First-principles data

Q: What does HSE06-D3(BJ)//r²SCAN+rVV10 with a ωB97M-V cluster correction give for the etch step (*N)2(*NH)Si(OH) + HCl(g) → (*N)2SiCl(OH)···*NH2 (HCl adding across the Si-N back bond (to *NH)) on β-Si3N4(0001) with 6.0 NH2 and 6.0 NH per nm² (1.50 nm² cell) (remark: not checked against measurements; a proton is already shared or passed in the adsorbed state)?
A: The energy change on adsorption of the intact reactant (negative if bound) is -0.89 eV.

Task: estimate the rev-vdW-DF2//r²SCAN+rVV10 result for the reaction O-Cu(dmap)* + HCOOH → O-Cu(O2CH)* + Hdmap (co-reactant's ligand exchange; following O-H* + Cu(dmap)2 → O-Cu(dmap)* + Hdmap; the grafted Cu is bonded to one O and one OH of the surface; dmap = 1-dimethylamino-2-propoxo) on alpha-cristobalite SiO₂ (101) surface, single silanol coverage 4.9 /nm² (1.63 nm² supercell) (remark: not checked against measurements; the reference surface relaxed to a lower form).
Answer: energy of adsorption before reaction, with negative values for bound states -0.83 eV and best-site reaction energy including product desorption, from separated reactants to separated products (best of the sites found) 0.80 eV

Task: estimate the r²SCAN+rVV10 result for the etch step (*Si)SiI3 + HF(g) → *SiH + SiI3F(g) (HF breaking the last Si-Si back bond) on H-covered Si(111) with one adatom bound to each topmost Si (cell area 1.15 nm²) (remark: not checked against measurements).
Answer: energy change on adsorption of the intact reactant (negative if bound) -0.24 eV, reaction energy from separated reactants to separated products -0.92 eV, ΔE_rxn from isolated reactants to adsorbed products (before desorption) -1.25 eV and desorption energy of the gas-phase product 0.33 eV

Task: estimate the HSE06-D3(BJ)//r²SCAN+rVV10 result for the etch step I(g) → I (on its neighbour Ge), with the surface's Ge-Ge (the named bond) parted, which frees GeI3 (the first reaction of I• near the Ge-Ge back bond of (*Ge)GeI3) on Ge(111) with every top Ge atom bearing a single H (1.25 nm² supercell) (remark: not checked against measurements; without the halogen atom's spin-orbit coupling).
Answer: energy of adsorption before the reaction step (negative if bound) -0.63 eV and reaction energy from the separated reactants to the product -1.08 eV

Task: estimate the r²SCAN+rVV10 result for the reaction O-H* + ZnEt2 → O-ZnEt* + C2H6 (first ligand exchange) on OH-covered a-Al₂O₃ with 7.2 OH nm⁻² (1.11 nm² supercell) (remark: not checked against measurements; one patch of a glass that a learned potential made).
Answer: energy of adsorption before reaction, with negative values for bound states -1.11 eV, reaction energy from separated reactants to separated products -2.03 eV, best-site reaction energy including product desorption, from separated reactants to separated products (best of the sites found) -2.13 eV, energy of reaction from isolated reactants to adsorbed products, before any product desorbs -2.38 eV and desorption energy of the gaseous product 0.35 eV

Q: What does r²SCAN+rVV10 give for the reaction O-Ti(OMe)3* + H2O → O-Ti(OH)(OMe)2* + MeOH (co-reactant's ligand exchange; following O-H* + Ti(OMe)4 → O-Ti(OMe)3* + MeOH; the grafted Ti is bonded to one O and one OH of the surface) on hydroxylated anatase TiO₂(001) (4.7 terminal OH nm⁻²) (1.28 nm² supercell) (remark: not checked against measurements)?
A: The energy of adsorption before reaction, with negative values for bound states is -0.82 eV, the reaction energy from separated reactants to separated products is 0.62 eV, the best-site reaction energy including product desorption, from separated reactants to separated products (best of the sites found) is 0.15 eV, the energy of reaction from isolated reactants to adsorbed products, before any product desorbs is 0.01 eV and the desorption energy of the gaseous product is 0.61 eV.

Task: estimate the RPBE//r²SCAN+rVV10 result for the ligand transfer O* + COCl2 → O-COCl* + Cl*, which hands Cl to a top Zr atom (originally bonded to 6 O) on pristine monoclinic ZrO₂(1̄11) (1.33 nm² supercell) (remark: not checked against measurements).
Answer: energy of adsorption before the reaction step (negative if bound) 0.19 eV and reaction energy from the separated reactants to the product -1.42 eV